First-principles data

Crystal & Symmetry & System & Method & Remark & Result \\
\hline
Be2Cd3S4Te(100) surface & I-4m2 & 5.8-Å-thick slab & PBE+D3(BJ) & doubtful: it includes the strain energy of another functional's geometry & surface energy σ 0.54 J/m² \\
Mg4Ag5Cd & P4/mmm & indium incorporated on the magnesium sublattice (site 1 of 2), 25% In doping & GGA-PBE & - & near-Fermi-level density of states (DOS, window half-width ≈ 0.4 eV) 0.267 states/eV per atom \\
ZrTiAl2Sb2 & F222 & neutral Zr vacancy, 36-atom cell & r2SCAN meta-GGA & - & near-Fermi-level density of states (DOS, window half-width ≈ 0.4 eV) 0.489 states/eV per atom \\
MgHgSe2(11-20) surface & P3m1 & 4.3-Å-thick slab & WC & - & ionisation energy 6.06 eV \\